Calculated properties

According to PBEsol on r²SCAN geometries, the Mg knock-on in cubic MgO (#225) (PKA bonded to 6 O, 184-atom supercell, T = 0 K, recoil about 3° off [211] and 37° from the direction to a bonded neighbor, impact parameter 1.1 Å with the O atom 3.5 Å ahead, single trajectory at a PKA energy of 56.3 eV) (remark: not checked against measurements) has an E_stored (relaxed defect configuration) of 9.31 eV.